Calculated properties

According to hybrid DFT (HSE06), Rh2GeSb [Pmc2_1] has a N(E) within ~0.2 eV of E_F of 0.116 states/eV per atom. According to r2SCAN+rVV10, Ag3TiF7 [Cm] has a ΔE_f of -2.32 eV per atom. At the hybrid DFT (HSE06) level, Fe3Ge [Fm-3m] (-1.2% uniaxial strain along [111]) shows a computed energy gap of 0.00 eV. At the DFT (PBEsol) level, C15 CsBi2 shows a cell volume per atom of 37.3 A^3/atom. According to N12, PbCdBr2I2 [C2/m] (remark: doubtful: it includes the strain energy of another functional's geometry) has a ΔE_f of -0.71 eV per atom. At the PET-OMat-S (machine-learned potential) level, Mg3CdS4 [Cmmm] shows a cell volume per atom of 18.7 A^3/atom. At the mBJ level, BeZnGe2As4 [I-4] (+6.75% [100]/[001] shear strain) shows a computed energy gap of 0.75 eV. At the DFT (r2SCAN) level, In2Al2AsP3 [P3m1] shows a volumetric mass density of 3.966 g/cm3, a mean nearest-neighbour distance of 2.447 Å, a lattice parameter along the a axis of 4.041 Å, a lattice parameter c of 13.36 Å and an average nearest-neighbor distance at the 4-coordinate P site of 2.473 Å.